Calculated properties

NaNCO in R3m (at 4 gigapascals) was studied in DFT (r2SCAN), where its calculated electronic band gap equals 5.1 eV. trigonal Mg₃Sb₂ (-1.5% [112̄0] uniaxial strain) was studied in DFT-PBEsol, where its strain energy Es equals 0.983 meV per atom and its tension-positive uniaxial stress equals -0.818 GPa.